NbW₂MoSi₈ (P2/m), neutral point defect V_W (site 1 of 2), 24-atom cell, chemical potentials of the pure elements; GGA-PBEsol (remark: doubtful: it includes the strain energy of another functional's geometry); formation enthalpy 3.75 eV
(101̄0) TlIn surface (R3̄m), 4.0 Å thick layer; GGA-PBE; mean distance to the closest neighbouring atom 3.129 Å; distance between the top and bottom atomic planes of the slab 3.717 Å; closest atom–atom distance 3.086 Å
molybdenum (Mo), (1 1 1) slab, 4.5 Å thick layer; GGA-PBEsol (remark: doubtful); work function Φ 3.97 eV [measured: work function = 4.3 eV (single crystal, (111) face, thermionic emission)]
Ti2Nb2C3N (I4/mmm); GGA-PBE; electronic density of states near the Fermi level (within about 0.4 eV) 0.332 states/eV per atom
germanium phosphide (GeP), two-dimensional (2D) nanosheet; GGA-PBEsol; CBM depth below vacuum 3.94 eV
Zn₃Cd₂HgS₆ (Pm); WC; theoretical bandgap 0.98 eV
Pb5S3Te2 (R-3m); DFT-LDA (remark: doubtful: it includes the strain energy of another functional's geometry); formation energy per atom -0.56 eV atom⁻¹
(0 1 0) ordered W₀.₅Mo₀.₅ surface (Cmmm), 11.3 Å thick layer; GGA-PBE; E_surf 3.04 J/m²
Ti₃CN₂ (Immm), neutral point defect V_Ti (site 2 of 2), cell size N_atoms = 30; GGA-PBEsol; electronic density of states near the Fermi level (within about 0.4 eV) 0.266 states/eV per atom
(0 1 0) CuIn₂ surface (C2/m), 6.9 Å thick layer; GGA-PBEsol; work function Φ 4.32 eV
2H-WSSe, two-dimensional (2D) nanosheet, 1-layer slab; PBE+D3(BJ) (remark: doubtful); CBM depth below vacuum 3.24 eV
Ti₃Hf₂C₂N₃ (R3m), point defect Cl_N (site 1 of 3), with 16.7% chlorine; PW91; electronic density of states near the Fermi level (within about 0.4 eV) 0.411 states/eV per atom